According to DFT-HSE06, the (001) surface of V3Cr2 (I4/mmm) (7.3 Å film) (remark: doubtful: it includes the strain energy of another functional's geometry) has a specific surface energy of 2.67 J m⁻².
At the DFT-PBEsol level, a Ca3RhSn3(0 0 1) slab (C2/m) (14.2 Å film) shows a specific surface energy of 0.78 J m⁻².
According to HSEsol, a Ba2Au(1 0 0) slab (I4/mcm) (15.7 Å film) (remark: doubtful: it includes the strain energy of another functional's geometry) has a specific surface energy of 0.27 J m⁻².
At the DFT-HSE06 level, the (111) surface of Sc6In2O (Fm-3m) (20.5 Å film) (remark: doubtful: it includes the strain energy of another functional's geometry) shows a specific surface energy of 1.22 J m⁻².